Simulation summary

crystal  system  method  remark  Ge-F distance at the transition state (a bond that the reaction forms) [Å]  scissile F–C bond length in the transition structure [Å]  ν_imag(TS) (lower bound) [cm^-1]
(2×1)-reconstructed Si0.5Ge0.5(100) surface with each dimer atom terminated by one hydrogen atom  etch step (*Ge)2(*SiH)Ge• + C2F6(g) → (*Ge)2(*SiH)GeF + CF3(CF2)(g) (the dangling bond taking F from C2F6), 1.22 nm² cell  r²SCAN+rVV10  one random arrangement of the alloy  2.09  1.75  607